Simulation summary

Task: estimate the PET-OMAD-S (machine-learned potential) result for CuAlSnSe4 (I-4) (+2% biaxial strain in the (001) plane, other dimensions held) (remark: without LO-TO splitting).
Answer: maximum zone-center phonon frequency (no LO-TO splitting) 331 1/cm

Q: What does DFT-r2SCAN give for Zr$_{2}$VN$_{3}$ (Immm, No. 71) (remark: without LO-TO splitting)?
A: The maximum zone-center phonon frequency (no LO-TO splitting) is 543 1/cm.

Q: What does PBEsol+SOC give for Rb$_{2}$PoCl$_{6}$ (Fm-3m, No. 225) (remark: without LO-TO splitting)?
A: The maximum zone-center phonon frequency (no LO-TO splitting) is 280 1/cm.

Task: estimate the DFT-r2SCAN result for Hf6N2O (P-31m) (at 5 GPa) (remark: without LO-TO splitting).
Answer: maximum zone-center phonon frequency (no LO-TO splitting) 541 1/cm

Task: estimate the HSEsol result for B2 ruthenium monoaluminide (Pm-3m, No. 221) ([001], [110] shear strain component = +3%) (remark: without LO-TO splitting).
Answer: maximum zone-center phonon frequency (no LO-TO splitting) 348 1/cm

Q: What does HSEsol give for VGeBi (I4mm) (remark: without LO-TO splitting)?
A: The maximum zone-center phonon frequency (no LO-TO splitting) is 250 1/cm.

Task: estimate the DFT-PBEsol result for Cu$_{4}$SnSb (P4/mmm, No. 123) (remark: without LO-TO splitting).
Answer: maximum zone-center phonon frequency (no LO-TO splitting) 209 1/cm

Task: estimate the DFT-HSE06 result for Na$_{2}$CdZrO$_{4}$ (I-4, No. 82) (remark: without LO-TO splitting).
Answer: maximum zone-center phonon frequency (no LO-TO splitting) 720 1/cm